DFT results

Ba2CaBiO6 (R-3), (11-20) surface, 12.3 Å film; r²SCAN; DOS near EF (about ±0.2 eV) 1.026 states/eV per atom
HfZr4Se10 (C2/m), neutral Se vacancy (site 1 of 5), 30-atom cell, from the pure elements; DFT-LDA (remark: doubtful: it includes the strain energy of another functional's geometry); E_f 3.26 eV
Ti4W4C5 (R3m), Zr substituting for Ti (3-fold site), 1 in 8; SCAN+rVV10; DOS near EF (about ±0.4 eV) 0.442 states/eV per atom
Mo₃S₅Se₃Ti (P3m1, #156); GFN1-xTB (tight binding) (remark: doubtful: it relaxed to a cell whose proportions differ from the given one's by over 8%); DOS near EF (about ±0.4 eV) 0.219 states/eV per atom
CN₂Nb₂Ti (I4/mmm, #139), (110) face, slab thickness = 8.7 Å; HSE (remark: doubtful: it includes the strain energy of another functional's geometry); surface formation energy 1.56 J/m2
ordered SrMg₀.₅Zn₀.₅ (R3m, #160), point defect Ca_Mg, 1-in-7 replacement; HSE; DOS near EF (about ±0.4 eV) 0.807 states/eV per atom
intermetallic YIrBi (P6̄2m, #189), (101̄0) face, slab thickness = 13.1 Å; r²SCAN; surface formation energy 1.03 J/m2
ordered In₀.₂₅Ga₀.₇₅As₀.₂₅Sb₀.₇₅ (R3m, #160), (112̄0) face, slab thickness = 10.8 Å; GGA-PBEsol; surface formation energy 0.46 J/m2
intermetallic Hf₂WCr₃ (R3̄m, #166); r²SCAN; formation energy per atom 0.05 eV per atom
intermetallic LuSc₃Ni₂Ga₂ (I4mm, #107); SevenNet-0 (machine-learned potential); aggregate shear-wave velocity VS 1.812 km/s; θD^el 232.7 K
MgHf4S8 (C2/m); r²SCAN; length of lattice vector a 12.44 Å; unit-cell parameter b 7.197 Å; lattice constant c 8.750 Å
intermetallic MgPd₅Ga (P4/mmm, #123), neutral point defect V_Pd (11-fold site), 28-atom host supercell; mBEEF; DOS near EF (about ±0.4 eV) 0.598 states/eV per atom
lanthanum nickel germanide La₂Ni₃Ge (P6̄m2, #187), (112̄0) face, slab thickness = 6.1 Å; HISS; WF 3.41 eV
TaRh2Zn (I4/mmm), (100) surface, 10.2 Å film; HISS+SOC (remark: doubtful: it includes the strain energy of another functional's geometry); surface formation energy 2.72 J/m2
C₂InNb₄P (P6̄m2, #187), (112̄0) face, slab thickness = 4.8 Å; r²SCAN+SOC (remark: doubtful: it includes the strain energy of another functional's geometry); surface formation energy 2.33 J/m2
ordered AlP₀.₅Sb₀.₅ (Cm, #8), point defect Se_P (site 1 of 3), doped with 11.1% selenium; HSE; calculated widest DOS gap near the Fermi level EF 1.255 eV; calculated ε(lowest unoccupied) − ε(highest occupied) 0.000 eV
As₄Cd₂Ge (Pnma, #62), point defect Ga_Cd, 1-in-8 replacement; r²SCAN; length of lattice vector a 7.279 Å; unit-cell parameter b 7.500 Å; lattice constant c 12.62 Å; doped-site bond distance d_avg, averaged over the 4 nearest neighbours 2.571 Å; ΔV/V (per-atom volumes) -0.765 %
YCuS2 (P3m1); GGA-PBEsol; electron effective mass 0.66 m_e
intermetallic Pt₃Cu₂ (P4/m, #83), neutral point defect V_Pt (next to 6 Cu and 6 Pt), 30-atom host supercell; TM; DOS near EF (about ±0.4 eV) 0.908 states/eV per atom
Ge₁₅S₂SbSe₁₂Te₂ (Cm, #8); r²SCAN+rVV10; length of lattice vector a 22.27 Å; unit-cell parameter b 7.652 Å; lattice constant c 9.000 Å
Ag₂GeMgS₄ (Pmn2₁, #31); optB88-vdW (remark: doubtful: it includes the strain energy of another functional's geometry); formation energy per atom -0.67 eV per atom
intermetallic Ru₅Rh₂Al₇ (P2/m, #10), point defect Si_Al (site 3 of 4), 1-in-14 replacement; PET-OMAD-S (machine-learned potential); substitutional energy -0.46 eV
Hf6MnVN2 (Amm2); r²SCAN+rVV10; formation energy per atom -0.84 eV per atom
iron aluminum silicide Fe₁₄AlSi (P4/mmm, #123), neutral point defect V_Fe (site 1 of 5), 32-atom host supercell; r²SCAN+rVV10; DOS near EF (about ±0.4 eV) 0.578 states/eV per atom; spin polarization ratio near the Fermi energy -36.81 %; M_tot per cell 68.91 Bohr magnetons; largest local magnetic moment (spin contribution) 2.810 Bohr magnetons